Simulation summary

[transition-state theory on ωB97M-V//r2SCAN+rVV10] hydroxylated β-Ga2O3 substrate, (010) face, OH site density 5.8 nm^-2 (terminal) and 5.8 nm^-2 (bridging), reaction O-H* + ZrCp(NMe2)3 → O-Zr(C5H5)(NMe2)2* + HNMe2 (first ligand exchange), 1.37 nm² supercell (remark: r2SCAN+rVV10 missed its lab check on barriers; a barrierless path may exist; a lower path may exist): common logarithm of the rate constant in s⁻¹ for the adsorbed reactant to cross the barrier at 100 °C = 8.6, common logarithm of the rate constant in s⁻¹ for the adsorbed reactant to cross the barrier at 200 °C = 9.3, common logarithm of the rate constant in s⁻¹ for the adsorbed reactant to cross the barrier at 300 °C = 9.7, common logarithm of the rate constant in s⁻¹ for the adsorbed reactant to cross the barrier at 400 °C = 10.0
[transition-state theory on RPBE//r2SCAN+rVV10] amorphous Ta2O5 with 4.7×10¹⁴ OH/cm², reaction O-H* + AlCl3 → O-AlCl2* + HCl (first ligand exchange), 1.27 nm² supercell (remark: r2SCAN+rVV10 missed its lab check on barriers; a higher saddle may lie on the way; one patch of a glass that a learned potential made; other bonds change too): common logarithm of the rate constant in s⁻¹ for the adsorbed reactant to cross the barrier at 100 °C = -1.7, common logarithm of the rate constant in s⁻¹ for the adsorbed reactant to cross the barrier at 200 °C = 1.4, common logarithm of the rate constant in s⁻¹ for the adsorbed reactant to cross the barrier at 300 °C = 3.5, common logarithm of the rate constant in s⁻¹ for the adsorbed reactant to cross the barrier at 400 °C = 4.9
[transition-state theory on HSE06-D3(BJ)//r2SCAN+rVV10] hexagonal La2O3, clean (0001) surface, etch step *OH + *OH → *O + H2O(g) (H2O forming from OH and a neighbouring OH; once the site has reacted with 2 HCl), cell area 1.20 nm² (remark: not checked against measurements; other bonds change too; the initial surface may have a lower form; the products lie above the transition state): common logarithm of the barrier-crossing rate coefficient in s⁻¹ at 25 °C = -2.5, common logarithm of the barrier-crossing rate coefficient in s⁻¹ at 250 °C = 4.0, common logarithm of the barrier-crossing rate coefficient in s⁻¹ at 600 °C = 7.4
[transition-state theory on HSE06-D3(BJ)//r2SCAN+rVV10] bare InN(10-10) surface, reaction N2H4(g) → N2H3* + H* (dissociative adsorption; N2H3 goes to the In atom and H to the N atom) at two bonded surface atoms (bare In and bare N), 1.61 nm² supercell (remark: r2SCAN+rVV10 missed its lab check on barriers): common logarithm of the rate constant in s⁻¹ for the adsorbed reactant to cross the barrier at 400 °C = 9.2, common logarithm of the rate constant in s⁻¹ for the adsorbed reactant to cross the barrier at 550 °C = 9.9, common logarithm of the rate constant in s⁻¹ for the adsorbed reactant to cross the barrier at 700 °C = 10.5
[transition-state theory on HSE06-D3(BJ)//r2SCAN+rVV10 with a CCSD(T) cluster correction] Si(110), with one H on each top Si atom, etch step (*Si)(*SiH)2SiH + H2O(g) + NH3(g) → (*Si)(*SiH)2Si(OH) + H2(g) + NH3(g) (H2O replacing H, with NH3 as the proton's relay), 1.25 nm² cell (remark: r2SCAN+rVV10 missed its lab check on barriers): log10 of the rate constant in s⁻¹ for passage from the adsorbed state through the TS at 25 °C = -11.0, log10 of the rate constant in s⁻¹ for passage from the adsorbed state through the TS at 250 °C = -2.1, log10 of the rate constant in s⁻¹ for passage from the adsorbed state through the TS at 600 °C = 2.5
[transition-state theory on HSE06-D3(BJ)//r2SCAN+rVV10] clean AlN(10-10), reaction B(C2H5)3(g) → B(C2H5)2* + C2H5* (dissociative adsorption; B(C2H5)2 goes to the N atom and C2H5 to the Al atom) at two top atoms that face each other across a trough (bare Al and bare N), 1.23 nm² cell (remark: r2SCAN+rVV10 missed its lab check on barriers): lg(k/s⁻¹) for passage over the barrier from the adsorbed state at 1100 °C = 12.1, lg(k/s⁻¹) for passage over the barrier from the adsorbed state at 1350 °C = 12.3, lg(k/s⁻¹) for passage over the barrier from the adsorbed state at 1600 °C = 12.4
[transition-state theory on rev-vdW-DF2//r2SCAN+rVV10] clean (110) surface of InP, reaction Sb(CH3)3(g) → Sb(CH3)2* + CH3* (dissociative adsorption; Sb(CH3)2 goes to the P atom and CH3 to the In atom) at two top atoms that face each other across a trough (bare In and bare P), cell area 1.47 nm² (remark: r2SCAN+rVV10 missed its lab check on barriers): lg(k/s⁻¹) for passage over the barrier from the adsorbed state at 400 °C = 4.8, lg(k/s⁻¹) for passage over the barrier from the adsorbed state at 550 °C = 6.2, lg(k/s⁻¹) for passage over the barrier from the adsorbed state at 700 °C = 7.2
[transition-state theory on HSE06-D3(BJ)//r2SCAN+rVV10 with a CCSD(T) cluster correction] otherwise H-covered diamond(110), reaction CH3* → CH2* + H* (decomposition of an adsorbed fragment; the group's H moves to a surface C atom that is bonded to its site) at two bonded surface atoms (C-CH3 and bare C), 1.07 nm² cell (remark: r2SCAN+rVV10 missed its lab check on barriers): log₁₀[k(700 °C)/s⁻¹] for the barrier-crossing step = 4.7, log₁₀[k(900 °C)/s⁻¹] for the barrier-crossing step = 6.2, log₁₀[k(1100 °C)/s⁻¹] for the barrier-crossing step = 7.2
[transition-state theory on HSE06-D3(BJ)//r2SCAN+rVV10] (100) germanium with a 2×1 dimer reconstruction and every dimer atom singly H-terminated, etch step (*Ge)2(*GeH)GeH + HCl(g) → (*Ge)2GeHCl + *GeH2 (HCl breaking the Ge-Ge dimer bond), cell area 1.28 nm² (remark: r2SCAN+rVV10 missed its lab check on barriers; a lower path may exist): log10 of the rate constant in s⁻¹ for passage from the adsorbed state through the TS at 25 °C = -12.9, log10 of the rate constant in s⁻¹ for passage from the adsorbed state through the TS at 250 °C = -2.1
[transition-state theory on rev-vdW-DF2//r2SCAN+rVV10] bare Al(111) surface, reaction Me* + H* → CH4 (ligand's removal by adsorbed hydrogen; following CH4 → Me* + H*), 1.10 nm² supercell (remark: not checked against measurements): lg(k/s⁻¹) at 100 °C = -0.2, lg(k/s⁻¹) at 200 °C = 2.6, lg(k/s⁻¹) at 300 °C = 4.4, lg(k/s⁻¹) at 400 °C = 5.7
[transition-state theory on HSE06-D3(BJ)//r2SCAN+rVV10] stepped 4H-SiC(0001) surface with bilayer steps, H-terminated except at the reaction site, reaction CH3* + H* → CH2* + H2(g) (elimination from an adsorbed fragment; the group's H leaves with the other site's H) at two neighbouring atoms of a step's edge (C-CH3 and C-H), 2.62 nm² supercell (remark: not checked against measurements; a lower path may exist; the saddle may be that of another motion): lg(k/s⁻¹) at 1100 °C = 0.4, lg(k/s⁻¹) at 1350 °C = 2.8, lg(k/s⁻¹) at 1600 °C = 4.6
[transition-state theory on HSE06-D3(BJ)//r2SCAN+rVV10 with a CCSD(T) cluster correction] α-cristobalite SiO2(101) at a hydroxyl coverage of 4.9 nm⁻² (one OH per silanol Si), reaction O-H* + SiH2Me2 → O-SiHMe2* + H2 (first ligand exchange), cell area 1.63 nm² (remark: r2SCAN+rVV10 missed its lab check on barriers): lg(k/s⁻¹) for passage over the barrier from the adsorbed state at 300 °C = -3.1, lg(k/s⁻¹) for passage over the barrier from the adsorbed state at 400 °C = -0.9
[transition-state theory on HSE06-D3(BJ)//r2SCAN+rVV10] bare GaAs(110) surface, reaction Mg(C5H5)2(g) → MgC5H5* + C5H5* (dissociative adsorption; MgC5H5 goes to the Ga atom and C5H5 to the As atom) at two top atoms that face each other across a trough (bare Ga and bare As), 1.35 nm² supercell (remark: r2SCAN+rVV10 missed its lab check on barriers; a lower path may exist): log10 of the rate constant in s⁻¹ from an intermediate at 400 °C = -5.7, log10 of the rate constant in s⁻¹ from an intermediate at 550 °C = -2.2, log10 of the rate constant in s⁻¹ from an intermediate at 700 °C = 0.2
[transition-state theory on r2SCAN+rVV10] bare Ir(111) surface, reaction O2 → O* + O* (dissociative adsorption), 1.02 nm² supercell (remark: this method missed its lab check on barriers): common logarithm of the rate constant in s⁻¹ for the adsorbed reactant to cross the barrier at 100 °C = 11.3, common logarithm of the rate constant in s⁻¹ for the adsorbed reactant to cross the barrier at 200 °C = 11.7, common logarithm of the rate constant in s⁻¹ for the adsorbed reactant to cross the barrier at 300 °C = 11.9, common logarithm of the rate constant in s⁻¹ for the adsorbed reactant to cross the barrier at 400 °C = 12.1
[transition-state theory on rev-vdW-DF2//r2SCAN+rVV10] bare InAs(110), reaction N2H4 → NHNH2* + H* (dissociative adsorption), 1.57 nm² cell (remark: r2SCAN+rVV10 missed its lab check on barriers): common logarithm of the rate constant in s⁻¹ for the adsorbed reactant to cross the barrier at 400 °C = -0.5
[transition-state theory on r2SCAN+rVV10] bare (110) surface of GaP, etch step *PH2 + *PH → *P + PH3(g) (PH3 forming from PH2 and a neighbouring PH; once the site has reacted with 3 HCl), cell area 1.25 nm² (remark: not checked against measurements; the initial surface may have a lower form; the products lie above the transition state): common logarithm of the barrier-crossing rate coefficient in s⁻¹ at 25 °C = -15.7, common logarithm of the barrier-crossing rate coefficient in s⁻¹ at 250 °C = -2.9, common logarithm of the barrier-crossing rate coefficient in s⁻¹ at 600 °C = 4.0
[transition-state theory on rev-vdW-DF2//r2SCAN+rVV10] Ta(110) with a terrace F density of 7.3 per nm², etch step *TaF3 + *F → TaF4(g) (the Ta is an adatom, and takes F from the terrace), 1.23 nm² supercell (remark: not checked against measurements; its electronic state is in doubt; the products lie above the transition state): log10 of the barrier-crossing rate constant in s⁻¹ from the initial state, 25 °C = 7.1, log10 of the barrier-crossing rate constant in s⁻¹ from the initial state, 250 °C = 9.4, log10 of the barrier-crossing rate constant in s⁻¹ from the initial state, 600 °C = 10.6
[transition-state theory on rev-vdW-DF2//r2SCAN+rVV10] bare Pt(111) surface, reaction OMe* → O* + CH3* (ligand's decomposition on a metal; following MeOH → OMe* + H), 1.07 nm² supercell (remark: not checked against measurements; its electronic state is in doubt): lg(k/s⁻¹) at 100 °C = -4.5, lg(k/s⁻¹) at 200 °C = -0.7, lg(k/s⁻¹) at 300 °C = 1.7, lg(k/s⁻¹) at 400 °C = 3.4
[transition-state theory on rev-vdW-DF2//r2SCAN+rVV10] hydroxylated rutile SnO2(110) with 4.7 terminal OH and 4.7 bridging OH per nm², reaction O-GaCl2* + H2O → O-GaCl(OH)* + HCl (co-reactant's ligand exchange; following O-H* + GaCl3 → O-GaCl2* + HCl; the grafted Ga is bonded to one O and one OH of the surface), 1.29 nm² supercell (remark: r2SCAN+rVV10 missed its lab check on barriers; sensitive to the slab's thickness; the products lie above the transition state): common logarithm of the rate constant in s⁻¹ for the adsorbed reactant to cross the barrier at 300 °C = 5.9, common logarithm of the rate constant in s⁻¹ for the adsorbed reactant to cross the barrier at 400 °C = 7.0
[transition-state theory on RPBE//r2SCAN+rVV10] hydroxylated wurtzite ZnO(0001), OH_br density = 5.6 nm⁻² (br = bridging), reaction OH* + N2H4 → NHNH2* + H2O (surface group's replacement), 1.08 nm² supercell (remark: not checked against measurements; a more strongly bound state lies off this path; the polar slab has an unscreened field; the product isn't quite the equation's; the products lie above the transition state): common logarithm of the rate constant in s⁻¹ for the adsorbed reactant to cross the barrier at 100 °C = 11.2, common logarithm of the rate constant in s⁻¹ for the adsorbed reactant to cross the barrier at 200 °C = 11.5, common logarithm of the rate constant in s⁻¹ for the adsorbed reactant to cross the barrier at 300 °C = 11.6, common logarithm of the rate constant in s⁻¹ for the adsorbed reactant to cross the barrier at 400 °C = 11.7
[transition-state theory on rev-vdW-DF2//r2SCAN+rVV10] amorphous Si3N4 with 4.3 NH2 and 4.3 NH per nm², etch step (*N)2(*NH)Si(NH2) + HCl(g) → (*N)2(*NH)SiCl + NH3(g) (HCl replacing NH2), at the Si that starts bonded to N at 1.71, N at 1.71, N at 1.81 and N at 1.85 Å, whose 1.71 Å bond breaks, 1.16 nm² cell (remark: r2SCAN+rVV10 missed its lab check on barriers; a higher saddle may lie on the way; a proton is already shared or passed in the adsorbed state; its edge-sharing tetrahedra may be unusually reactive; one patch of a glass that a learned potential made; one site of one small amorphous model; the saddle covers only a later part of the step; the surface is metastable, as it has a lower form): log10 of the rate constant in s⁻¹ for passage from the adsorbed state through the TS at 25 °C = -13.4, log10 of the rate constant in s⁻¹ for passage from the adsorbed state through the TS at 250 °C = -2.2, log10 of the rate constant in s⁻¹ for passage from the adsorbed state through the TS at 600 °C = 3.8
[transition-state theory on RPBE//r2SCAN+rVV10] otherwise bare Si(001)-(2×1), reaction SiH2Cl* → SiH2* + Cl* (decomposition of an adsorbed fragment; the group's Cl moves to a surface Si atom that is three or more bonds from its site, and its Si atom bonds to a surface Si atom that is two bonds from its site) at the two atoms of one dimer (Ge-SiH2Cl and Ge-Cl), 2.36 nm² supercell (remark: r2SCAN+rVV10 missed its lab check on barriers; a state with two lone dangling bonds may have a lower, spin-polarized form; the reference surface relaxed to a lower form): lg(k/s⁻¹) at 400 °C = 6.6, lg(k/s⁻¹) at 600 °C = 7.8, lg(k/s⁻¹) at 800 °C = 8.5
[transition-state theory on HSE06-D3(BJ)//r2SCAN+rVV10] hydroxylated monoclinic HfO2 (-111) with terminal OH, bridging OH and H2O densities of 2.3, 2.3 and 2.3 nm⁻² respectively, reaction O-H* + ZrCp(NMe2)3 → O-Zr(C5H5)(NMe2)2* + HNMe2 (first ligand exchange), 1.31 nm² supercell (remark: r2SCAN+rVV10 missed its lab check on barriers): common logarithm of the rate constant in s⁻¹ for the adsorbed reactant to cross the barrier at 100 °C = 10.3, common logarithm of the rate constant in s⁻¹ for the adsorbed reactant to cross the barrier at 200 °C = 10.9, common logarithm of the rate constant in s⁻¹ for the adsorbed reactant to cross the barrier at 300 °C = 11.3, common logarithm of the rate constant in s⁻¹ for the adsorbed reactant to cross the barrier at 400 °C = 11.6
[transition-state theory on r2SCAN+rVV10] β-ZrF4 (-111) surface, ligand transfer F* + Zn(C2H5)2 → C2H5* + ZnF(C2H5), which hands C2H5 to a top Zr atom (originally bonded to 6 F), 1.80 nm² supercell (remark: this method missed its lab check on barriers; a lower path may exist; the products lie above the transition state): lg(k/s⁻¹) at 150 °C, reactant already adsorbed = 6.8, lg(k/s⁻¹) at 250 °C, reactant already adsorbed = 7.6, lg(k/s⁻¹) at 350 °C, reactant already adsorbed = 8.2